Computed values

PBEsol ΔSCF on r2SCAN+rVV10 geometries gives a surface Zn atom (bonded to 3 O, and to O of the adsorbate; 1.3 Å below the adsorbate-free surface's top heavy atom; one of 2 alike) beside the adsorbed product of the step OH* + H2O2 → OOH* + H2O on hydroxylated wurtzite ZnO(0001), with 5.6 bridging OH per nm² (coverage 0.92 per nm²) (remark: the slab has an unscreened polarization field; the slab's own field lowers the top's lines by roughly 0.2 eV against the substrate's; its calibration, in a metal, may not carry over; the product may have lower forms) a core-level Zn 2p3/2 binding energy (from the vacuum level of the adsorbate-free surface, calibrated to one measured line) of 1024.13 eV. PBEsol ΔSCF on r2SCAN+rVV10 geometries predicts that a Zn atom (in C2H5Zn; bonded to C, and to 2 Ti of the surface) of the adsorbed product of the step ZnEt2 → ZnEt* + Et* on bare TiN(100) (coverage 0.86 per nm²) (remark: its lab check passed, but had no case like this; its calibration, in a metal, may not carry over; the product may have lower forms) has a core-level Zn 2p3/2 binding energy (from the Fermi level, calibrated to one measured line) of 1021.34 eV.